CrB-type NbB in Cmcm, No. 63, +3% biaxial strain parallel to (010) / LAK / DOS near E_F (about ±0.2 eV) 0.223 states/eV per atom / ⟨v_F⟩ 5.589 10⁵ m/s